Within r²SCAN+U, triclinic Na5Fe3O8 [P-1] is found to have a formation energy per atom of -1.66 eV per atom.
Within r²SCAN+D4, monoclinic (HClO)(BrClO) [P2_1] is found to have a formation energy per atom of -0.10 eV per atom.
Within r²SCAN+U, tetragonal MnHfV2O8 [I-4m2] is found to have a formation energy per atom of -2.71 eV per atom.
monoclinic P2BrCl7 [P2_1] was studied in r²SCAN+D4, where its formation energy per atom equals -0.75 eV per atom.
trigonal Ti2O [P-31m] was studied in r²SCAN, where its formation energy per atom equals -1.98 eV per atom.
orthorhombic NbON [Pca2_1] was studied in r²SCAN, where its formation energy per atom equals -1.94 eV per atom.
Within r²SCAN+D4, HfNb2Br6 [P1] (no spin) is found to have a formation energy per atom of -1.15 eV per atom.
triclinic CdSeSO7 [P-1] was studied in r²SCAN, where its formation energy per atom equals -1.09 eV per atom.
Cs2LiScBr6 [P-3m1] was studied in r²SCAN+rVV10, where its formation energy per atom equals -2.03 eV per atom.
MgTi2N2Cl4 [C2/m] was studied in r²SCAN+rVV10, where its formation energy per atom equals -1.81 eV per atom.
orthorhombic V2BrCl3 [Pmmn] was studied in r²SCAN+rVV10, where its formation energy per atom equals -1.58 eV per atom.
Within r²SCAN+rVV10, GeNBr [P21] is found to have a formation energy per atom of -0.38 eV per atom.
LiErSn [P63mc] was studied in GGA-PBE, where its formation energy per atom equals -0.64 eV per atom.
Within r²SCANh, tetragonal LiAlS2 [P4_12_12] is found to have a formation energy per atom of -1.48 eV per atom.
rhombohedral PbBiTe2Br [R-3m] was studied in r²SCAN+rVV10, where its formation energy per atom equals -0.53 eV per atom.
orthorhombic LaIrGa2 [Cmcm] (NSP calculation) was studied in r²SCAN, where its formation energy per atom equals -0.79 eV per atom.